Calculated properties

a K2HgCl4(001) slab (C2/m) (film 13.8 angstroms in thickness) was studied in HSEsol, where its E_vac − E_CBM equals 2.82 eV.
an ordered MgS0.8Se0.2(100) slab (I4/mmm) (film 5.6 angstroms in thickness) was studied in SG4, where its E_vac − E_CBM equals 3.89 eV.